Simulation summary

1. tetragonal (P42/nmc) Hf0.5Zr0.5O2 with Al on 3.12% of the cation sites, Gd on 3.12% of the cation sites and compensating vacancies on 1.56% of the O sites, stress-free, one quasi-random Hf15Zr15AlGdO63 cell: DFT (LDA) (remark: not checked against measurements; 4f levels left out) calculated band gap (counting any defect levels) 4.12 eV
2. polar orthorhombic (Pca21) Hf0.5Zr0.5O2 with Lu on 6.25% of the cation sites and compensating vacancies on 1.56% of the O sites, (001) film at -2% biaxial strain, one quasi-random Hf15Zr15Lu2O63 cell, lowest unconstrained path found for polarization reversal in 32 formula units: HSE06 on r²SCAN+rVV10 geometries calculated band gap (at the transition state) 5.16 eV
3. tetragonal (P42/nmc) Hf0.5Zr0.5O2 with Gd on 12.5% of the cation sites and compensating vacancies on 3.12% of the O sites, clamped to the polar phase's (001) plane at 0% biaxial strain, in its own lowest orientation, one quasi-random Hf14Zr14Gd4O62 cell: HSE06 on r²SCAN+rVV10 geometries (remark: not checked against measurements; the tetragonal cell is distorted, and is tetragonal only on average; 4f levels left out) calculated band gap (counting any defect levels) 5.46 eV
4. polar orthorhombic (Pca21) Hf0.75Zr0.25O2 with Ge on 6.25% of the cation sites, stress-free, one quasi-random Hf23Zr7Ge2O64 cell, uniform polarization reversal through the tetragonal structure: HSE06 on r²SCAN+rVV10 geometries calculated band gap (at the transition state) 5.82 eV
5. hexagonal wurtzite Al0.75Sc0.25N with a cation-site Si fraction of 8.33% and an anion-site C fraction of 8.33%, zero pressure, single Al32Sc12Si4C4N44 SQS realization, lowest switching path found with all atoms free to move independently, 48 f.u.: HSE06 on r²SCAN+rVV10 geometries calculated band gap (at the transition state) 3.31 eV
6. bilayer of WSiGeN4 (N-Si-N-W-N-Ge-N from the bottom) on WSi2N4 in AbBcBbA CbBaBbC stacking, sites labeled bottom to top, uppercase for anions and lowercase for cations, strained to the same lattice parameter: HSE06 on r²SCAN+rVV10 geometries (remark: not checked against measurements) calculated band gap 2.44 eV
7. zinc blende Al0.75Sc0.25N with Ti on 8.33% of the cation sites and C on 8.33% of the anion sites, stress-free, one quasi-random Al32Sc12Ti4C4N44 cell: DFT-PBEsol (remark: the same calculation in HSE06 missed its lab check) calculated band gap (counting any defect levels) 2.05 eV
8. NaCl-type Al0.75Sc0.25N with 4.17% Zn and 4.17% Si substitution on the cation sublattice, σ = 0, single SQS configuration, Al32Sc12Si2Zn2N48: HSE06 on r²SCAN+rVV10 geometries (remark: this method missed its lab check) calculated band gap (counting any defect levels) 2.90 eV
9. bilayer of GaSe-type GaInS2 (S-Ga-In-S from the bottom) on SnS2 in AbC BaaB stacking, sites labeled bottom to top, uppercase for anions and lowercase for cations, strained to the same lattice parameter: rev-vdW-DF2 (remark: not checked against measurements) calculated band gap 0.81 eV
10. Al-doped ferroelectric orthorhombic ZrO2 (Pca2_1) with 12.5% of the cations substituted, the dopants clustered on neighboring sites and charge-compensating vacancies on 3.12% of the O sites, stress-free Zr28Al4O62 supercell, lowest-barrier unconstrained polarization reversal pathway found in 32 f.u.: HSE06 on r²SCAN+rVV10 geometries calculated band gap (at the transition state) 4.90 eV
11. perovskite CaTiO3:Sr,Zr (6 Sr_Ca + 6 Zr_Ti per 8 f.u.), SG P1, 1 SQS cell, unstressed: DD-PBE0 on r²SCAN+rVV10 geometries (remark: not checked against measurements) calculated band gap 5.01 eV
12. monolayer SnS2 supported by a polar CuGaP2Se6 monolayer, √3×√3 overlayer rotated by 30° on a 1×1 polar layer strained to match it, the polar layer's out-of-plane polarization pointing away from SnS2, which sits on the face lacking Cu: rev-vdW-DF2 (remark: not checked against measurements) calculated band gap 0.66 eV
13. P21/c HfO2 with C substituting on 1.56% of anion sites, charge-balanced by O vacancies at 1.56% site concentration, fully relaxed Hf32CO62 supercell: HSE06 on r²SCAN+rVV10 geometries (remark: not checked against measurements) calculated band gap (counting any defect levels) 3.70 eV
14. layered hexagonal phase of AlN containing gallium at 12.5% and yttrium at 12.5% of the cation sites, constrained to stay flat, σ = 0, single SQS configuration, Al36Ga6Y6N48: DFT-PBEsol (remark: the same calculation in HSE06 missed its lab check) calculated band gap (counting any defect levels) 2.35 eV
15. polar orthorhombic (Pca21) Hf0.5Zr0.5O2 with La on 6.25% of the cation sites and Ta on 6.25% of the cation sites, (001) film at +2% biaxial strain, one quasi-random Hf14Zr14La2Ta2O64 cell, lowest unconstrained path found for polarization reversal in 32 formula units: HSE06 on r²SCAN+rVV10 geometries calculated band gap (at the transition state) 5.37 eV
16. a bilayer of GaSe-type GaInSe2 (Se-Ga-In-Se from the bottom) on SnSe2 in AbC AccA stacking, sites lettered from the bottom, anions in capitals, strained to a common lattice: rev-vdW-DF2 (remark: not checked against measurements) calculated band gap 0.49 eV
17. 8-formula-unit perovskite BaTiO3 cell containing 1 Mg and 2 Nb in place of Ti atoms, lowest-energy configuration found, relaxed to zero stress, space group Cm: DD-PBE0 on r²SCAN+rVV10 geometries (remark: not checked against measurements) calculated band gap 3.73 eV
18. Li+P co-substituted AlN in the zinc blende structure (cation site fractions: Li 12.5%, P 12.5%), σ = 0, single SQS configuration, Al36Li6P6N48: r²SCAN+rVV10 (remark: the same calculation in HSE06 missed its lab check) calculated band gap (counting any defect levels) 1.62 eV
19. tetragonal (P42/nmc) ZrO2 with Al on 6.25% of the cation sites and compensating vacancies on 1.56% of the O sites, with the dopants filling adjacent cation planes in turn, normal to the polar phase's c axis, stress-free, Zr30Al2O63 cell: DFT-r2SCAN (remark: not checked against measurements) calculated band gap (counting any defect levels) 4.33 eV
20. layered hexagonal phase of AlN containing beryllium at 16.7% and germanium at 16.7% of the cation sites, constrained to stay flat, σ = 0, single SQS configuration, Al32Be8Ge8N48: DFT-r2SCAN (remark: the same calculation in HSE06 missed its lab check) calculated band gap (counting any defect levels) 2.23 eV
21. Pca2₁ HfO2 with 6.25% Ti on the cation sites, ε = -2% (biaxial), (111) film, Hf30Ti2O64 SQS supercell, uniform P reversal along the tetragonal-mediated path: HSE06 on r²SCAN+rVV10 geometries calculated band gap (at the transition state) 4.76 eV
22. Hf0.25Zr0.75O2 in the tetragonal P42/nmc phase with 6.25% silicon substitution on the cation sublattice, σ = 0, single SQS configuration, Zr23Hf7Si2O64: DFT-PBEsol (remark: not checked against measurements; the tetragonal cell is distorted, and is tetragonal only on average) calculated band gap (counting any defect levels) 4.08 eV
23. calcium-doped Hf0.5Zr0.5O2 in the polar Pca2_1 phase, Ca on 6.25% of cation sites with compensating V_O on 3.12% of O sites, epitaxial constraint: polar phase (111), biaxial strain +2%, orientation of lowest energy for this phase, 1 SQS, Hf15Zr15Ca2O62: HSE06 on r²SCAN+rVV10 geometries (remark: not checked against measurements) calculated band gap (counting any defect levels) 5.14 eV
24. rock salt ZnO with S on 4.17% of the anion sites, stress-free, Zn48O46S2 cell: DFT-r2SCAN (remark: the same calculation in HSE06 missed its lab check) calculated band gap (counting any defect levels) 1.51 eV
25. 8-formula-unit perovskite SrHfO3 cell containing 1 Zn and 2 Ta in place of Hf atoms, energetically most favorable arrangement found, stress-free cell (P-1): HSE06 on r²SCAN+rVV10 geometries (remark: not checked against measurements) calculated band gap 4.40 eV
26. wz-ZnO with Hf and compensating vacancies on 2.08% and 2.08% of the cation lattice sites, respectively, zero pressure, single Zn46HfO48 SQS realization, lowest switching path found with all atoms free to move independently, 48 f.u.: HSE06 on r²SCAN+rVV10 geometries calculated band gap (at the transition state) 2.39 eV
27. Y-substituted Pbca HfO2 (antipolar orthorhombic), Y/(all cations) = 6.25%, compensating O vacancy site fraction = 1.56%, epitaxial constraint: polar phase (111), biaxial strain -1%, orientation of lowest energy for this phase, 1 SQS, Hf30Y2O63: DFT (LDA) (remark: not checked against measurements) calculated band gap (counting any defect levels) 3.85 eV
28. tetragonal (P42/nmc) HfO2 with Gd on 6.25% of the cation sites and F on 3.12% of the anion sites, stress-free, one quasi-random Hf30Gd2O62F2 cell: HSE06 on r²SCAN+rVV10 geometries (remark: not checked against measurements; 4f levels left out) calculated band gap (counting any defect levels) 6.18 eV
29. bilayer of MoSiGeN4 (N-Si-N-Mo-N-Ge-N from the bottom) on WSi2N4 in AbBcBbA CbBaBbC stacking, sites labeled bottom to top, uppercase for anions and lowercase for cations, strained to the same lattice parameter: rev-vdW-DF2 (remark: not checked against measurements) calculated band gap 1.32 eV
30. wurtzite-phase Al0.67Sc0.33N in which arsenic occupies 8.33% of the anion positions, zero pressure, single Al32Sc16N44As4 SQS realization, lowest switching path found with all atoms free to move independently, 48 f.u.: HSE06 on r²SCAN+rVV10 geometries calculated band gap (at the transition state) 2.54 eV
31. P21/c-phase Hf0.5Zr0.5O2 doped with magnesium (3.12% of cations), with oxygen vacancies on 1.56% of oxygen sites for charge compensation and on another 1.56% without compensation, σ = 0, single SQS configuration, Zr16Hf15MgO62: HSE06 on r²SCAN+rVV10 geometries (remark: not checked against measurements) calculated band gap (counting any defect levels) 2.60 eV
32. beryllium- and tin-codoped wurtzite GaN, with 12.5% and 12.5% of cation sites occupied, respectively, zero pressure, single Ga36Be6Sn6N48 SQS realization, lowest switching path found with all atoms free to move independently, 48 f.u.: HSE06 on r²SCAN+rVV10 geometries calculated band gap (at the transition state) 2.26 eV